Q: What does transition-state theory on r2SCAN+rVV10 give for the reaction [C5H7O2]* + MoCp2H2 → H* + [C5H7O2]MoH(C5H5)2* (MoCp2H2 = bis(cyclopentadienyl)dihydridomolybdenum) at a full inhibitor layer of acetylacetone (enol) (bound by Hacac → C5H7O2* + ½ H2; 2.7 per nm²) on bare W(110) (1.48 nm² cell, gas at 10 Pa) (remark: not checked against measurements; from a constrained structure, not a true saddle; with estimated vibrations)?
A: The lg(A/s⁻¹) for the forward reaction of the adsorbed reactant, T = 250 °C is 12.0 and the common logarithm of the forward reaction rate coefficient (per second, from the adsorbed state) at 250 °C is -41.7.

Task: estimate the transition-state theory on r2SCAN+rVV10 result for the reaction O-[C3H9Si]* + SiH2(NEt2)2 → O-SiH2(NEt2)* + [C3H9Si]NEt2 (SiH2(NEt2)2 = bis(diethylamino)silane) at a full inhibitor layer of (dimethylamino)trimethylsilane (bound by SiMe3(NMe2) + H* → SiC3H9* + C2H7N; 0.7 per nm²) on amorphous SiO₂ with a methylated surface, used as a model of SiOCH, having 2.8 Si-CH₃ and 1.4 OH per square nanometer (1.45 nm² cell, gas at 10 Pa) (remark: not checked against measurements; an unconfirmed saddle; one patch of a glass that a learned potential made; the slab may have a lower form; with estimated vibrations).
Answer: lg(A/s⁻¹) for the forward reaction of the adsorbed reactant, T = 250 °C 11.4 and common logarithm of the forward reaction rate coefficient (per second, from the adsorbed state) at 250 °C -6.3

Task: estimate the transition-state theory on r2SCAN+rVV10 result for the reaction [C2H5O]* + HfCp(NMe2)3 → NMe2* + [C2H5O]Hf(C5H5)(NMe2)2 (HfCp(NMe2)3 = (cyclopentadienyl)tris(dimethylamido)hafnium) at a full inhibitor layer of ethanol (bound by EtOH → C2H5O* + ½ H2; 5.7 per nm²) on clean (0001) surface of ruthenium (1.57 nm² cell, gas at 10 Pa) (remark: not checked against measurements; a lower path may exist; an inhibitor lifts off the surface, over an unknown barrier; from a constrained structure, not a true saddle; with estimated vibrations).
Answer: lg(A/s⁻¹) for the forward reaction of the adsorbed reactant, T = 250 °C 8.4 and common logarithm of the forward reaction rate coefficient (per second, from the adsorbed state) at 250 °C -6.0

Q: What does transition-state theory on r2SCAN+rVV10 give for the reaction [C5H9O2]* + Ru(tmm)(CO)3 → [C5H9O2]Ru(tmm)(CO)2* + CO (Ru(tmm)(CO)3 = tricarbonyl(trimethylenemethane)ruthenium) at a full inhibitor layer of pivalic acid (bound by tBuCOOH + NH2* → C5H9O2* + NH3; 3.4 per nm²) on amorphous Si₃N₄ surface with 4.3 NH₂ nm⁻² and 4.3 NH nm⁻² (1.16 nm² cell, gas at 10 Pa) (remark: not checked against measurements; a higher saddle may lie on the way; an unconfirmed saddle; its edge-sharing tetrahedra may be unusually reactive; one patch of a glass that a learned potential made; the slab has a lower form; with estimated vibrations)?
A: The lg(A/s⁻¹) for the forward reaction of the adsorbed reactant, T = 250 °C is 13.5.